Computed values

According to RPBE//rev-vdW-DF2, the surface reaction SiSiSi_ads → Si2_ads + Si_ads on single-crystal Ru(10-15) (remark: an adsorbate's atoms are at most weakly bonded to each other; the barrier may be too low, as DFT didn't follow the whole path) has an activation energy from the adsorbed reactant of 1.02 eV.